When interstitial O near the SiO2/4H-SiC interfaces on both polar faces (model 3) (5.6 Å inside 4H-SiC at interface 1 with SiO2 (Si face, (0001)), bonds to 1 C plus 2 Si in the +2 charge state and to 4 Si in the -2 charge state) is calculated with HISS (remark: one site in one model; its depth differs with its charge; the same calculation in HSE06 missed its lab check), the effective electron correlation energy, U_eff, of the defect in charge state +1 is 0.81 eV.
When an In vacancy near where Al2O3 meets the cation-terminated (001) face of In0.5Ga0.5As (3.3 Å into the In0.5Ga0.5As from interface 2, the lower cation-terminated (001) face of In0.5Ga0.5As against Al2O3, at a site bonded to 4 As) is calculated with DFT (r2SCAN) (remark: one site in one model; the defect moves or rebonds away from this site; not converged with the cell's size; the same calculation in HSE06 missed its lab check), the effective electron correlation energy, U_eff, of the defect in charge state +2 is -1.09 eV.
We ran TASK on interstitial gallium near the interface between amorphous SiO2 and amorphous InGaZnO4 in model 2 (0.5 Å into the amorphous InGaZnO4 from interface 2, bonded to 5 O at charge +3, bonded to 1 In + 3 O at charge +1) (remark: one site in one model; includes a wider rearrangement of the stack; the defect moves or rebonds away from this site; not converged with the cell's size; its depth differs with its charge; the same calculation in HSE06 missed its lab check) and found that its effective electron correlation energy, U_eff, of the defect in charge state +2 is -1.58 eV.
We ran TASK on hydrogen interstitial near the interface between orthorhombic HfO2(100) and amorphous SiO2 (depth of 1.9 Å in amorphous SiO2 from interface 1, 1 O neighbor(s) in charge state +1, 1 Si neighbor(s) in charge state -1) (remark: one site in one model; the H stays a proton, with its electrons on the stack's own atoms; its depth differs with its charge; the same calculation in HSE06 missed its lab check) and found that its effective electron correlation energy, U_eff, of the defect in charge state 0 is -3.60 eV.
When W replacing Hf near the interface of amorphous HfO2 on a single WS2 layer (distance to interface 1 = 5.7 Å, in a-HfO2, O coordination number 6) is calculated with r2SCAN+rVV10 (remark: one site in one model; the same calculation in HSE06 missed its lab check), the effective electron correlation energy, U_eff, of the defect in charge state +1 is 0.59 eV.
We ran DFT (r2SCAN) on near-interface V_Si in a SiO2/Si0.5Ge0.5(001) stack (Si0.5Ge0.5 strained to Si) (0.9 Å into the Si0.5Ge0.5 from interface 1, at a site bonded to 1 Ge + 2 O + 1 Si) (remark: one site in one model; the defect moves or rebonds away from this site; not converged with the cell's size; the same calculation in HSE06 missed its lab check) and found that its effective electron correlation energy, U_eff, of the defect in charge state -1 is 1.25 eV.
We ran hybrid DFT (HSE06) on a silicon vacancy near the interface of pseudomorphic silicon on Si0.75Ge0.25(001) (2.0 Å into Si from interface 1, 4-fold Si-coordinated site) (remark: one site in one model; a nearby site is lower; a lower state of another sort isn't counted; this method missed its lab check) and found that its effective electron correlation energy, U_eff, of the defect in charge state +1 is 0.14 eV, its effective electron correlation energy, U_eff, of the defect in charge state 0 is 0.58 eV and its effective electron correlation energy, U_eff, of the defect in charge state -1 is 0.25 eV.
When oxygen vacancy near the interface of silicon (111) with SiO2 (distance to interface 1 = 2.4 Å, in a-SiO2, Si coordination number 2) is calculated with hybrid DFT (HSE06) (remark: one site in one model; the carrier is trapped on other atoms nearby; its rebonding leaves an atom further out short of a bond; this method missed its lab check), the effective electron correlation energy, U_eff, of the defect in charge state +1 is -0.75 eV.